Calculations on a vacant oxygen site (Va_O) in sinoite (Si2N2O) (charge +1, spin 1/2, about Cs symmetry, nucleus: N with 3 Si at 1.69 to 1.75 Å, 1.69 Å from the atom with the most spin, mean of 2 alike, the higher in isotropic coupling's size of 2 such) with r²SCAN on HSE06 geometries (remark: this charge is never the stable one) yield a ¹⁴N NQCC of -1.85 MHz and a spin-up minus spin-down electron count in the atom's Voronoi cell of 0.056 electrons.
With transition-state theory on r²SCAN+rVV10, we obtain for the reaction Ru(cymene)(chd·H)* + H2 → RuH(cymene)* + chd·H2 on methylated amorphous SiO2 (a model of SiOCH), with 2.8 Si-CH3 and 1.4 OH per nm², carrying the product of O-H* + Ru(cymene)(chd) → O-Ru(cymene)(chd·H)* (1.45 nm² cell, gas at 10 Pa) (remark: not checked against measurements; a higher saddle may lie on the way; a lower path may exist; one patch of a glass that a learned potential made; the slab may have a lower form) a log10 of net reaction events per site per second at 150 °C, disregarding competing reactions of -4.4, a log10 of net reaction events per site per second at 250 °C, disregarding competing reactions of -2.9, a log10 of net reaction events per site per second at 350 °C, disregarding competing reactions of -1.8 and a log10 of net reaction events per site per second at 450 °C, disregarding competing reactions of -1.0.
With RPBE ΔSCF on r²SCAN+rVV10 geometries, we obtain for a C atom (in C2H5; bonded to 3 H and C, and to Mo of the surface) of the adsorbed product of the step ZnEt2 → ZnEt* + Et* on bare Mo(110) (coverage 0.89 per nm²) (remark: its lab check passed, but had no case like this; the product may have lower forms) a C 1s core-level binding energy relative to EF (calibrated against one experimental peak) of 284.96 eV.
Calculations on zinc at a substitutional site paired with zinc at a substitutional site (Zn_Si–Zn_Si) in Si (charge -1, spin 1/2, about C2h symmetry, nucleus: Si with 4 Si at 2.35 to 2.36 Å, 3.81 Å from the atom with the most spin, mean of 4 alike) with PBEsol on HSE06 geometries (remark: probably depends on the cell's size) yield a spin-up minus spin-down electron count in the atom's Voronoi cell of 0.015 electrons.
Calculations on 6.25 cat.% Al-doped tetragonal ZrO2 (P42/nmc) with 1.56% compensating plus 3.12% uncompensated vacancies on the O sites (stress-free, one quasi-random Zr30Al2O61 cell) with HSE06 (remark: not checked against measurements) yield a calculated Eg (counting any defect levels) of 2.07 eV.
With r2SCAN, we obtain for SiGe (F-43m) at a substitutional Tl doping level of 3.7×10²⁰ cm⁻³ (Ge-site dopant fraction x = 1.56%) (ordered alloy, periodic array of neutral dopants, at the undoped r2SCAN lattice, no spin-orbit coupling) (remark: not checked against measurements) an EV − EF (undoped host with the same number of holes in jellium) of 0.190 eV.
Calculations on a top Sn atom (originally bonded to 5 O) carrying 2 acnac (the surface has 2 H on its O atoms; acnac = 4-iminopent-2-en-2-olate) on adsorbate-free rutile-type SnO2(110) (1.29 nm² cell) with r²SCAN+rVV10 (remark: a state may be metastable; sensitive to the slab's thickness) yield a Bader atomic charge of Sn of 2.52 e, a sum of the Bader charges of the ligands of -1.11 e, a Δz of the Sn atom (positive outward) of 1.14 Å, a shortest surface bond of the Sn atom of 2.12 Å and a Nb(Sn–surface), remaining of 4.
Calculations on an O atom (bonded to 2 In and 1 Ga at 1.90 to 2.19 Å) in a-In–Ga–Zn–O with cation ratio In:Ga:Zn = 4:1:1 (defect-free, quenched sample 2) with HSE06 on r²SCAN geometries (remark: such values missed their lab check; a learned potential made the glass) yield a ¹⁷O quadrupole coupling C_Q (eQV_zz/h) of 4.70 MHz.